First-principles data

[r²SCAN ΔSCF] sandwich of non-crystalline SiO2 between molybdenum (110) slabs enriched in oxygen by 1.8 atoms per nm², Mo atom (bonded to 1 N at 2.14 Å, 8 Mo at 2.58 to 3.19 Å and 1 Si at 2.58 Å; bonded to the added N; in the electrode's outer plane) at N on O's site (1.5 Å outside the electrode's outer plane) in a stack (remark: atoms' shifts narrowly missed their lab check; one small model of the interface; the stack has a lower, rebuilt form): Mo 3d chemical shift relative to the same atom in the absence of the defect = -0.16 eV
[PBEsol ΔSCF on r²SCAN geometries] 2H-MoS2 (No. 194), Ti_{Mo}–V_{S} pair, 2H polytype, at the measured lattice, charge -2, atom: Mo with 5 S at 2.37 to 2.40 Å, 2.4 Å from the defect (remark: such values missed their lab check, which had only other elements): Mo 3d core-level shift (CLS) referenced to the ideal bulk crystal = -1.18 eV